Computed values

1. trigonal CdMn<sub>2</sub>Br<sub>6</sub> (P-31m, no. 162), 2D form, 2-layer slab: PBEsol+DMFT largest lasting moment of a d shell in the paramagnet 4.870 μB, largest instantaneous moment of a d shell 4.883 μB
2. rhombohedral La<sub>2</sub>Ru<sub>3</sub>Co (R-3m, no. 166), neutral O interstitial, 24-atom simulation cell: DFT (r2SCAN) density of states within about 0.4 eV of the Fermi level 0.908 states/eV per atom, spin polarisation near the Fermi level -14.83 %, net spin moment of the cell 3.595 μB, largest spin moment on one atom 1.498 μB
3. KTiPSe5 (C2/m): hybrid DFT (HSE06) calculated smallest direct gap 1.940 eV
4. monoclinic MoReS<sub>4</sub> (C2/m, no. 12): DFT (LDA) density of states within about 0.4 eV of the Fermi level 0.443 states/eV per atom
5. orthorhombic Co<sub>2</sub>Te<sub>2</sub>ClBr (Pmm2, no. 25), 2D form, layer number N = 1: DFT (LDA) (remark: doubtful) work function 6.22 eV
6. Heusler HfNi<sub>2</sub>Al (Fm-3m, no. 225), Ti incorporated on the Hf sublattice, on 1 of 8 sublattice sites: DFT (r2SCAN) substitution energy 0.03 eV
7. rhombohedral ordered Hf<sub>0.5</sub>Ti<sub>0.5</sub>N (11-20) surface (R-3m, no. 166), 7.7 Å thick film: PET-OMAD-S (machine-learned potential) surface energy 2.85 J/m2
8. rhombohedral Ba<sub>2</sub>AgCu (11-20) surface (R3m, no. 160), 9.2 Å thick film: SG4 work function 2.43 eV
9. orthorhombic ZrSnS<sub>3</sub>Se (Pmn2<sub>1</sub>, no. 31), 2D form, 3-layer slab: HISS+SOC calculated smallest direct gap 1.740 eV
10. tetragonal Pd<sub>5</sub>HgSe (P4/mmm, no. 123), I incorporated on the Se sublattice, on 1 of 4 sublattice sites: optPBE-vdW (remark: doubtful: it includes the strain energy of another functional's geometry) substitution energy 0.99 eV
11. tetragonal Zr<sub>2</sub>N<sub>2</sub>O (100) surface (I4/mmm, no. 139), 10.0 Å thick film: vdW-DF2 electron affinity 2.93 eV
12. orthorhombic In<sub>3</sub>BP<sub>4</sub> (Pmm2, no. 25): DFT (PBEsol) electron effective mass 0.29 m_e